* diamond cubic Si (Fd-3m), Pt on Si's site, charge +1, spin 1/2, about C3v symmetry, nucleus: Si with 4 Si at 2.35 to 2.36 Å, 3.8 Å from the atom with the most spin, mean of 3 alike: PBEsol on HSE06 geometries (remark: the isotropic part lacks core polarization) isotropic hyperfine interaction with the ²⁹Si nucleus -16.2 MHz, ²⁹Si dipolar hyperfine coupling T (A∥ = a_iso + 2T) -3.85 MHz